Calculated properties

crystal, space group, case, theory, remark, electronic density of states near the Fermi level (within about 0.2 eV) [states/eV per atom]
Au2 Sn2 Sr1(100) slab, P21/m, 9.5 Å slab, rev-vdW-DF2, doubtful, 0.536
Nb2 W1(001) slab, I4/mmm, 19.4 Å slab, PBEsol, -, 1.054
Ru1 Zn1 Zr2(110) slab, P4/mmm, 4.6 Å slab, TASK, -, 0.926
Al7 In6(10-11) slab, R-3m, 14.3 Å slab, PBEsol, -, 0.460